Simulation summary

formula  space group  case  method  remark  result
KI  Fm-3m  electrons  r2SCAN + SOC  -  maximum power factor per unit relaxation time (PF/τ) for Seebeck magnitudes ≥ 100 μV/K at 900 K 12 ×10¹⁰ W/(m K² s)
SrTaO2N  Cc  -  DFT (r2SCAN)  -  spontaneous electric polarisation (P$_s$) 25.4 μC/cm2; barrier height for polarisation switching, upper bound 7.8 meV/atom; upper bound to the double-well depth of the polar distortion 7.8 meV/atom; upper bound on the theoretical polarization switching field 5.8 MV/cm; total-energy difference E(nonpolar reference) − E(polar) 7.8 meV/atom
h-O$_3$W  P6/mmm  electrons  HSE06 + SOC  -  thermopower S with 1e+18 carriers/cm³ at 300 K -475 μV K⁻¹; thermopower S with 1e+19 carriers/cm³ at 300 K -291 μV K⁻¹; thermopower S with 1e+20 carriers/cm³ at 300 K -148 μV K⁻¹; thermopower S with 1e+21 carriers/cm³ at 300 K -25 μV K⁻¹
B$_{12}$Zr  Fm-3m  at 300 kelvin  DFT (r2SCAN)  -  100 × F$_{cubic}$/F$_{harmonic}$ at classical thermal displacements 14; percent of heat-carrying phonon scattering due to four-phonon processes 6; coherences' conductivity κ$_C$ as a percentage of total lattice thermal conductivity 8
CH$_{10}$AlFN$_2$O$_6$P$_2$  Cmcm  -  r2SCAN+rVV10 and r2SCAN  -  wavenumber of the most intense infrared band 3118 1/cm; absolute infrared intensity of the most intense band 3181 km/mol; total intensity of the IR-active modes 19887 km/mol; max. polar LO freq. 3276 1/cm
CdMgTe$_2$  Amm2  -  r2SCAN and r2SCAN+rVV10  signs depend on the cell's orientation  42 component of the linear electro-optic tensor r 3.53 pm/V; 51 component of the linear electro-optic tensor r -2.96 pm/V; 23 component of the linear electro-optic tensor r 2.67 pm/V; 13 component of the linear electro-optic tensor r -2.15 pm/V; 33 component of the linear electro-optic tensor r 0.52 pm/V
half-Heusler BiCuMg  F-43m  -  PBEsol + SOC  -  electron-phonon coupling strength 0.18; relative contribution of the three lowest phonon branches to λ 66 %; superconducting transition temperature 0.00 K; anisotropic T$_c$ 0.00 K; phonon-enhanced Sommerfeld coefficient 1.4 mJ/(K² mol of formula units); D(E$_F$) including both spins 0.17 per eV per atom
Ti3O5  C2/m  at 300 K  r2SCAN+U  -  median free path ℓ of the phonons that carry heat 29 nm; κ-weighted median phonon speed 3.8 km s⁻¹; thermal-conductivity-weighted median phonon lifetime 6.3 ps
Tl4V2O7  P-3m1  holes  HSE06 + SOC  -  thermopower S with 1e+18 carriers/cm³ at 900 K 600 μV K⁻¹; thermopower S with 1e+19 carriers/cm³ at 900 K 403 μV K⁻¹; thermopower S with 1e+20 carriers/cm³ at 900 K 217 μV K⁻¹; thermopower S with 1e+21 carriers/cm³ at 900 K 89 μV K⁻¹
orthorhombic MgN$_2$Si  -  electrons  r2SCAN + SOC  -  max. power factor/τ (T = 300 K) 2.5 ×10¹⁰ W/(m K² s); max. power factor/τ (T = 600 K) 6.8 ×10¹⁰ W/(m K² s); max. power factor/τ (T = 900 K) 12 ×10¹⁰ W/(m K² s)
FeHoO$_3$ perovskite  -  at 300 kelvin  r2SCAN+U  -  a-axis lattice thermal conductivity 5.4 W/mK; lattice thermal conductivity along the b axis 5.1 W/mK; LTC along the c-axis 5.7 W/mK
Li$_5$O$_5$Ta  C2/m  electrons  r2SCAN + SOC  -  thermopower S with 1e+18 carriers/cm³ at 600 K -731 μV K⁻¹; thermopower S with 1e+19 carriers/cm³ at 600 K -533 μV K⁻¹; thermopower S with 1e+20 carriers/cm³ at 600 K -335 μV K⁻¹; thermopower S with 1e+21 carriers/cm³ at 600 K -143 μV K⁻¹
CuSScSe  C2/m  -  DFT (r2SCAN)  without LO-TO splitting  highest phonon wavenumber at q = 0 (without LO–TO splitting) 312 1/cm
BeNa$_2$Se$_2$  Ibam  -  DFT (r2SCAN)  -  average phonon frequency of the Na atoms 146 1/cm; average phonon frequency of the Be atoms 424 1/cm; average phonon frequency of the Se atoms 127 1/cm
F$_4$NiZn  Cmmm  -  r2SCAN+U  -  ω$_{max}$ 538 1/cm; mean vibrational frequency 274 1/cm; Debye temperature θ$_D$ from the average phonon frequency 526 K; width of the widest forbidden frequency range between phonon bands 0 1/cm; zero-point energy 51.0 meV/atom; specific heat capacity at constant volume c$_V$ (T = 298 K) 0.636 J g⁻¹ K⁻¹
GePtZr  F-43m  -  DFT (r2SCAN)  -  one-dimensional rms displacement of Zr atoms at 298 K 0.062 angstrom; one-dimensional rms displacement of Pt atoms at 298 K 0.065 angstrom; one-dimensional rms displacement of Ge atoms at 298 K 0.070 angstrom
KO$_7$P$_2$Y  P2$_1$/c  -  DFT (r2SCAN)  -  one-dimensional rms displacement of K atoms at 298 K 0.178 angstrom; one-dimensional rms displacement of Y atoms at 298 K 0.089 angstrom; one-dimensional rms displacement of P atoms at 298 K 0.096 angstrom; one-dimensional rms displacement of O atoms at 298 K 0.133 angstrom
GaIrS3  P21/m  at 300 K  r2SCAN+rVV10  -  100 × F$_{cubic}$/F$_{harmonic}$ at classical thermal displacements 15; percent of heat-carrying phonon scattering due to four-phonon processes 6; coherences' conductivity κ$_C$ as a percentage of total lattice thermal conductivity 1
BaCuGdTe$_3$  Cmcm  at 300 kelvin  r2SCAN+rVV10  -  frequency at which the normalised accumulated lattice thermal conductivity reaches 50% 35 1/cm; frequency at which the normalised accumulated lattice thermal conductivity reaches 90% 92 1/cm
monoclinic BaBiO$_3$  C2/m  electrons  r2SCAN + SOC  The undoped crystal's own electrons and holes change the coefficient by 10 μV/K or more up to 10¹⁸ per cm³ at 300 K, up to 10¹⁹ at 600 K and up to 10²⁰ at 900 K, and the second set's often at heavier doping and lower temperature too. Those values hang on the gap, and on giving electrons and holes the same relaxation time. r2SCAN usually makes a gap too narrow. HSE06 gives these bands a gap of 0.59 eV  max. power factor/τ (T = 300 K) 6.2 ×10¹⁰ W/(m K² s); max. power factor/τ (T = 600 K) 21 ×10¹⁰ W/(m K² s); max. power factor/τ (T = 900 K) 40 ×10¹⁰ W/(m K² s)
Li(NH3)I  Cmc21  holes  HSE06 + SOC  -  thermopower S with 1e+18 carriers/cm³ at 900 K 761 μV K⁻¹; thermopower S with 1e+19 carriers/cm³ at 900 K 562 μV K⁻¹; thermopower S with 1e+20 carriers/cm³ at 900 K 365 μV K⁻¹; thermopower S with 1e+21 carriers/cm³ at 900 K 178 μV K⁻¹
gamma-LiFeO2  I41/amd  at 300 K  r2SCAN+U  -  a-axis lattice thermal conductivity 8.1 W/mK; lattice thermal conductivity along the b axis 8.1 W/mK; LTC along the c-axis 6.6 W/mK
IO$_3$Rb  R3m  -  DFT (r2SCAN)  -  ω$_{max}$ 807 1/cm; ω$_{LO}$,max at Γ 807 1/cm; mean vibrational frequency 273 1/cm; Debye temperature θ$_D$ from the average phonon frequency 524 K; width of the widest forbidden frequency range between phonon bands 343 1/cm; zero-point energy 50.8 meV/atom
MnCo2Al3  P4/mmm  -  DFT-PBEsol  -  current-weighted average electron MFP ⟨ℓ⟩ at 300 K 18 nm; absolute spin polarisation of the current 0.0 %
BeAlB  F-43m  electrons  HSE06 + SOC  -  max. power factor/τ (T = 300 K) 7.9 ×10¹⁰ W/(m K² s); max. power factor/τ (T = 600 K) 21 ×10¹⁰ W/(m K² s); max. power factor/τ (T = 900 K) 38 ×10¹⁰ W/(m K² s)
F$_7$Li$_4$Tl  F-43m  at 300 kelvin  DFT (r2SCAN)  -  lattice thermal conductivity 4.8 W/mK; lattice contribution to thermal conductivity in the isotopically pure limit 4.9 W/mK; lattice thermal conductivity at a grain size of 100 nm 3.8 W/mK; phononic thermal diffusivity 1.9 mm²/s; C$_V$ per unit volume 2.53 MJ/(m³ K); mode-heat-capacity-weighted average anharmonic linewidth as a percentage of frequency 2.6
Mg$_2$O$_8$Pd$_3$  C2/m  at 300 kelvin  DFT (r2SCAN)  -  100 × F$_{cubic}$/F$_{harmonic}$ at classical thermal displacements 14; percent of heat-carrying phonon scattering due to four-phonon processes 3; coherences' conductivity κ$_C$ as a percentage of total lattice thermal conductivity 1
Sr6ZrO8  Fm-3m  -  DFT (r2SCAN)  -  Fröhlich polaron constant α of conduction electrons 2.50; binding energy of the electron polaron 159 meV; polaronic electron mass 0.95 m0; mean longitudinal optical phonon energy 61 meV
Ba3Lu4O9  R32  -  DFT (r2SCAN)  -  wavenumber of the most intense infrared band 250 1/cm; absolute infrared intensity of the most intense band 3333 km/mol; total intensity of the IR-active modes 12256 km/mol; max. polar LO freq. 690 1/cm
monazite-type AsNdO$_4$  -  -  DFT (r2SCAN)  -  wavenumber of the most intense infrared band 783 1/cm; absolute infrared intensity of the most intense band 649 km/mol; total intensity of the IR-active modes 3792 km/mol; max. polar LO freq. 921 1/cm
bradleyite (CMgNa$_3$O$_7$P)  -  electrons  HSE06 + SOC  -  max. power factor/τ (T = 300 K) 3.2 ×10¹⁰ W/(m K² s); max. power factor/τ (T = 600 K) 8.7 ×10¹⁰ W/(m K² s); max. power factor/τ (T = 900 K) 15 ×10¹⁰ W/(m K² s)
BeCN2  I-4m2  -  DFT (r2SCAN)  -  formation enthalpy -0.5 eV atom⁻¹